- Zn₉Ni₂Th (space group I4₁/amd): RPBE (remark: −1.65 eV on another face) RPBE adsorption energy of CO -1.10 eV
- Zn₃Ni₂Si (space group Fd-3m), (100) face: RPBE RPBE adsorption energy of CO -1.11 eV